Simulation summary

Compound & Case & Method & Remark & Solution energy (relative to the free gas, negative if bound) [eV] & ΔZPE of dissolution [eV] \\
\hline
amorphous Si-O-C network in which 9% of the atoms are C and none are H (model stoichiometry Si$_{42}$C$_{10}$O$_{64}$) & one NH3 molecule, deepest energy well in a single cell, centered 2.42 Å from the closest atom of the undisturbed matrix, with a closest contact of 2.03 Å between N and Si & r2SCAN+rVV10 & not checked against measurements; the glass is a bond-switching model; for the intact gas, which may also react with the glass & -0.76 & 0.16 \\